Simulation summary

rev-vdW-DF2 gives the band of the O-H stretch of weakly hydrogen-bonded OH bonded to Mg and Si (one mode per cell) at the reacting site after the step Mg-O-H* + HfCl4 → Mg-O-HfCl3* + HCl (earlier: MgCp2 binds at O-H and loses Cp as CpH, then H2O replaces the grafted group's Cp with OH, releasing CpH) on α-cristobalite SiO2(101) with 4.9 single silanols per nm² (1.6 nm² cell) (remark: not checked against measurements; the product may have lower forms) an infrared intensity per cell for polarization perpendicular to the surface of 200 km/mol.